Simulation summary

We ran HSE06@PBE on anatase-type SnO2 in I4_1/amd (uniaxial [110] strain of -3%) and found that its calculated band gap is 3.3 eV. In the lab, unstrained SnO2 (tetragonal, P42/mnm) shows a band gap of 3.6 eV.